{"compound": "elemental silicon", "system": "Caᵢ defect, minimum-energy configuration at every charge state", "method": "HSE", "relaxation volume (charge +2, Fermi level at the valence band top) [Å³]": 24.0, "relaxation volume (charge +2, Fermi level at the conduction band bottom) [Å³]": 18.3, "slope of the formation energy with tensile biaxial strain in the (001) plane (charge +2, Fermi level at the valence band top) [meV/%]": -185, "slope of the formation energy with tensile strain under uniaxial stress along [110] (charge +2, Fermi level at the valence band top) [meV/%]": -86}
{"compound": "free-standing HfO₂ slab (parent phase: antipolar orthorhombic Pbca, orientation: (100), cation layers: 6)", "system": "4 adsorbed H₂O per face per 26 Å² surface unit cell, indices based on a 10.0 × 5.2 × 5.0 Å unit cell", "method": "r2SCAN+rVV10", "remark": "not checked against measurements", "mean bond length of O bound to 4 cations (at the surface) [Å]": 2.16, "mean Bader charge of O bound to 4 cations (at the surface) [e]": -1.34, "mean bond length of OH bound to 1 cation (at the surface) [Å]": 2.01, "mean Bader charge of OH bound to 1 cation (at the surface) [e]": -0.66, "mean bond length of OH bound to 2 cations (at the surface) [Å]": 2.13, "mean Bader charge of OH bound to 2 cations (at the surface) [e]": -0.67}
{"compound": "rutile TiO₂ codoped with 1 N_O and 1 F_O per 8 f.u.", "system": "minimum-energy configuration among those examined, no residual stress, sp. gr. Cm, rutile parent-cell axes (a ≤ b)", "method": "GGA-PBEsol", "remark": "the same calculation in r2SCAN+rVV10 missed its lab check; the cell is polar, so this may be a frozen ferroelectric's response; undoped rutile TiO2 comes out much too soft", "soft-mode frequency along a [cm-1]": 85, "soft-mode frequency along b [cm-1]": 85, "soft-mode frequency along c [cm-1]": 84, "soft-mode share of the ionic permittivity along a": 0.11, "soft-mode share of the ionic permittivity along b": 0.11, "soft-mode share of the ionic permittivity along c": 0.67}
{"compound": "germanium", "space_group": "Fd3̄m", "system": "pure shear stress on the (111) plane in the [1̄1̄2] direction", "method": "GGA-PBEsol", "true shear stress (at 1.4% shear strain) [GPa]": 0.58, "true shear stress (at 3.5% shear strain) [GPa]": 1.49, "true shear stress (at 7% shear strain) [GPa]": 3.06, "true shear stress (at 10.5% shear strain) [GPa]": 4.54, "true shear stress (at 14% shear strain) [GPa]": 5.93, "true shear stress (at 17.5% shear strain) [GPa]": 7.04}
{"compound": "amorphous In-Ga-Zn oxide (In:Ga:Zn = 3:1:1)", "system": "O atom (bonded to 4 In at 2.05 to 2.32 Å), defect-free, quenched sample 1", "method": "r2SCAN with semicore states", "remark": "such values missed their lab check; a learned potential made the glass", "quadrupole coupling C_Q of ¹⁷O [MHz]": 1.21}
{"compound": "polar orthorhombic (Pca21) HfO₂ with Ba on 3.12% of the cation sites and compensating vacancies on 1.56% of the O sites", "system": "(001) layer strained biaxially by -3%, random alloy modelled by a single Hf₃₁BaO₆₃ SQS, no domain walls, long axis as 1 and polarization direction as 3, fluorite taken as the nonpolar reference", "method": "r²SCAN", "remark": "not checked against measurements; functionals disagree widely", "piezoelectric constant e33 [C/m²]": -0.40}
{"compound": "gas-phase ligand-exchange reaction ScCl₃ + Al(CH₃)₃ → Sc(CH₃)Cl₂ + Al(CH₃)₂Cl", "method": "collision-limit rate theory on r2SCAN-D4//ωB97X-D3(BJ)", "remark": "not checked against measurements; no saddle was found, and the real rate may be far lower; the pair may be trapped as a complex", "log10 of an upper bound on the rate constant in cm³ molecule⁻¹ s⁻¹ (100 °C, high-pressure limit)": -14.6, "log10 of an upper bound on the rate constant in cm³ molecule⁻¹ s⁻¹ (200 °C, high-pressure limit)": -13.2, "log10 of an upper bound on the rate constant in cm³ molecule⁻¹ s⁻¹ (300 °C, high-pressure limit)": -12.2, "log10 of an upper bound on the rate constant in cm³ molecule⁻¹ s⁻¹ (400 °C, high-pressure limit)": -11.6}
{"compound": "decomposition of adsorbed TiBr₄ to adsorbed TiBr₃ and adsorbed Br on silicon-terminated C54 TiSi₂(111) with 17.6 preadsorbed titanium atoms per square nanometer", "system": "1.36 nm² surface supercell", "method": "r2SCAN+rVV10//rev-vdW-DF2", "remark": "the same calculation in rev-vdW-DF2 missed its lab check on clean surfaces' barriers; the program warned about an electronic state; it may split as it lands; may include the slab's own magnetism", "activation barrier from the adsorbed reactant [eV]": 0.17}